First-principles data

formula, space group, theory, remark, energy of mixing from ScGeSbTe4 and InGeSbTe4 in the R3m structure [meV/atom]
ScInGe2Sb2Te8, R3m, LDA (VWN), doubtful: it includes the strain energy of another functional's geometry, 3.693